Calculated properties

tetragonal Zr4NO (I41md, no. 109)
functional: r²SCAN
ΔHf: -1.70 eV atom⁻¹